Calculated properties

| compound | space group | theory | result |
|---|---|---|---|
| YbAu2 | I4/mmm | DFT-r2SCAN | plasma frequency 3.12 eV; RMS Fermi velocity 2.10 ×10⁵ m/s; figure of merit ρ0λ 14.7 ×10⁻¹⁶ Ω m²; ωp,min 2.96 eV; largest intraband plasma frequency 3.40 eV; ρλ along the most favorable axis 12.9 ×10⁻¹⁶ Ω m² |
| C10H10K2O8S2 | P2_1/c | r2SCAN+rVV10 | b-axis hole mass mh,b 3.8 mₑ; effective hole mass along the crystallographic c axis 4.6 mₑ |
| MgAlO(PO4) | P21/c | DFT-r2SCAN | 3p orbital population per Al atom (occupied states) 0.7; mean energy of the filled aluminum 3p states measured from the valence band edge -3.74 eV; 3p orbital population per P atom (occupied states) 1.0; mean energy of the filled phosphorus 3p states measured from the valence band edge -5.19 eV; 2p orbital population per O atom (occupied states) 5.2; mean energy of the filled oxygen 2p states measured from the valence band edge -2.59 eV |
| YCuSnSe3 | P2_1/m | DFT-r2SCAN | 4p orbital population per Se atom (occupied states) 4.7; mean energy of the filled selenium 4p states measured from the valence band edge -2.79 eV |
| CoIr2 | C2/m | DFT-r2SCAN | elastic constant C46 13.1 GPa |
| CaLa2Te3 | P-3m1 | r2SCAN+rVV10 | B0 52 GPa |
| Ta3Ru4Zn | Pmmm | DFT-r2SCAN | electric field gradient Vzz at Zn -1.68 ×10²¹ V/m²; quadrupole asymmetry parameter for zinc 0.70; abs(CQ) for Zn 4.96 MHz; highest zero-field quadrupole resonance frequency of the Zn nuclei 1.38 MHz |
| Cu4Zn4Ga | I4/mmm | DFT-r2SCAN | plasma frequency 8.68 eV; RMS Fermi velocity 12.8 ×10⁵ m/s; figure of merit ρ0λ 8.52 ×10⁻¹⁶ Ω m²; ωp,min 8.60 eV; largest intraband plasma frequency 8.72 eV; ρλ along the most favorable axis 8.49 ×10⁻¹⁶ Ω m² |
| CaTa2Rh3 | P4/mmm | DFT-r2SCAN | lightness (L*) 74; a* value 2; b* coordinate in CIELAB colour space 2; CIELAB chroma C* 3 |
| PbPtBr6 | C2/c | r2SCAN+rVV10 | energy separation between the two highest valence bands 0.00 eV |
| Mg2AlO2(BO3) | Pbam | DFT-r2SCAN | abs(CQ) for B 2.68 MHz; highest zero-field quadrupole resonance frequency of the B nuclei 1.34 MHz |
| RbVBrCl4 | C2/m | r2SCAN+U+rVV10 | V/N 33.2 A^3/atom |